{"compound": "lanthanum yttrium oxide La5YO9", "space_group": "P31m", "method": "DFT-PBEsol", "formation energy per atom [eV/atom]": -3.48}
{"compound": "MgZnHgO3", "space_group": "P2/m", "method": "DFT (LDA)", "remark": "doubtful: it includes the strain energy of another functional's geometry", "formation energy per atom [eV/atom]": -1.72}
{"compound": "Zr-Ir-In compound ZrIr2In", "space_group": "I4/mmm", "method": "BLYP", "formation energy per atom [eV/atom]": -0.62}
{"compound": "niobium gallium germanide Nb10GaGe", "space_group": "C2/m", "method": "r2SCAN+SOC", "remark": "doubtful: it includes the strain energy of another functional's geometry", "formation energy per atom [eV/atom]": -0.17}
{"compound": "manganese zinc gallium silicide Mn4Zn3GaSi4", "space_group": "Amm2", "method": "PET-OMat-S (machine-learned potential)", "formation energy per atom [eV/atom]": -0.15}
{"compound": "Ca-Rh-Ag compound Ca2Rh2Ag", "space_group": "Immm", "method": "PET-OMAD-S (machine-learned potential)", "formation energy per atom [eV/atom]": -0.25}
{"compound": "B4P2NSb", "space_group": "P-4m2", "method": "TPSS", "formation energy per atom [eV/atom]": 0.11}
{"compound": "Nb-W compound NbW2", "space_group": "Fd-3m", "method": "SevenNet-l3i5 (machine-learned potential)", "formation energy per atom [eV/atom]": -0.04}